Simulation summary

| crystal | theory | remark | result |
|---|---|---|---|
| a-S73Sb27 | r2SCAN+rVV10 | a learned potential made the glass; this method failed its lab check; its conductivities tend to be low | κ_AF at 100 K 0.146 W/m-K; κ_AF at 150 K 0.160 W/m-K; κ_AF at 200 K 0.167 W/m-K; κ_AF at 250 K 0.170 W/m-K; κ_AF at 400 K 0.175 W/m-K; κ_AF at 500 K 0.176 W/m-K |
| amorphous Si oxynitride with 27% N | r2SCAN+rVV10 | a learned potential made the glass; this method failed its lab check; its conductivities tend to be low | κ_AF at 600 K 1.29 W/m-K |
| a-Ta2O5–Al2O3–ZrO2 (60.2 mol% Ta2O5, 25 mol% Al2O3, 14.8 mol% ZrO2) | r2SCAN+rVV10 | a learned potential made the glass; this method failed its lab check; its conductivities tend to be low | κ_AF at 100 K 0.338 W/m-K; κ_AF at 150 K 0.462 W/m-K; κ_AF at 200 K 0.552 W/m-K; κ_AF at 250 K 0.620 W/m-K; κ_AF at 400 K 0.740 W/m-K; κ_AF at 500 K 0.781 W/m-K |
| a-La0.54Hf0.46O0.99N0.49 | r2SCAN+rVV10 | a learned potential made the glass; this method failed its lab check; its conductivities tend to be low | κ_AF at 600 K 0.813 W/m-K |
| a-GeO2-ZrO2 (molar ratio 70:30) | r2SCAN+rVV10 | a learned potential made the glass; this method failed its lab check; its conductivities tend to be low | κ_AF at 600 K 0.799 W/m-K |
| a-Te50Ge38In12 | r2SCAN+rVV10 | a learned potential made the glass; this method failed its lab check; its conductivities tend to be low | κ_AF at 100 K 0.152 W/m-K; κ_AF at 150 K 0.159 W/m-K; κ_AF at 200 K 0.162 W/m-K; κ_AF at 250 K 0.163 W/m-K; κ_AF at 400 K 0.165 W/m-K; κ_AF at 500 K 0.165 W/m-K |
| amorphous Al55Hf24Si21 oxynitride with 28% N | r2SCAN+rVV10 | a learned potential made the glass; this method failed its lab check; its conductivities tend to be low | κ_AF at 100 K 0.370 W/m-K; κ_AF at 150 K 0.566 W/m-K; κ_AF at 200 K 0.719 W/m-K; κ_AF at 250 K 0.834 W/m-K; κ_AF at 400 K 1.03 W/m-K; κ_AF at 500 K 1.10 W/m-K |
| amorphous Si69Zr24B7 oxide | r2SCAN+rVV10 | a learned potential made the glass; the cells have voids; this method failed its lab check; its conductivities tend to be low | κ_AF at 600 K 0.845 W/m-K |
| a-Ta2O5–WO3–GeO2–TiO2 (31.6 mol% Ta2O5, 34.2 mol% WO3, 22.4 mol% GeO2, 11.8 mol% TiO2) | r2SCAN+rVV10 | a learned potential made the glass; the cells have voids; this method failed its lab check; its conductivities tend to be low | κ_AF at 100 K 0.300 W/m-K; κ_AF at 150 K 0.394 W/m-K; κ_AF at 200 K 0.459 W/m-K; κ_AF at 250 K 0.507 W/m-K; κ_AF at 400 K 0.592 W/m-K; κ_AF at 500 K 0.621 W/m-K |
| a-Sb40Se38S22 | r2SCAN+rVV10 | a learned potential made the glass; this method failed its lab check; its conductivities tend to be low | κ_AF at 100 K 0.158 W/m-K; κ_AF at 150 K 0.171 W/m-K; κ_AF at 200 K 0.177 W/m-K; κ_AF at 250 K 0.179 W/m-K; κ_AF at 400 K 0.183 W/m-K; κ_AF at 500 K 0.184 W/m-K |
| a-Ge30Sb10Se60 | r2SCAN+rVV10 | a learned potential made the glass; this method failed its lab check; its conductivities tend to be low | κ_AF at 600 K 0.171 W/m-K |
| a-HfO2–SiO2–Al2O3–MgO (57.1 mol% HfO2, 25.4 mol% SiO2, 5.8 mol% Al2O3, 11.6 mol% MgO) | r2SCAN+rVV10 | a learned potential made the glass; this method failed its lab check; its conductivities tend to be low | κ_AF at 100 K 0.359 W/m-K; κ_AF at 150 K 0.498 W/m-K; κ_AF at 200 K 0.602 W/m-K; κ_AF at 250 K 0.678 W/m-K; κ_AF at 400 K 0.806 W/m-K; κ_AF at 500 K 0.848 W/m-K |